Simulation summary

HSE06 + spin-orbit coupling gives the Al0.1875Ga0.8125As0.375Sb0.625/InAs heterojunction, coherently strained to (001)-oriented InAs a hole barrier from the first layer into the second of 0.421 eV and a calculated second layer's gap of 0.300 eV.
a dielectric-dependent hybrid + spin-orbit coupling predicts that the β-Al0.25In0.5Ga1.25O3/β-Al0.5In0.5GaO3 heterojunction, coherently strained to (010)-oriented β-Ga2O3 (remark: this method failed a lab check: barrier for holes) has a hole barrier from the first layer into the second of -0.063 eV.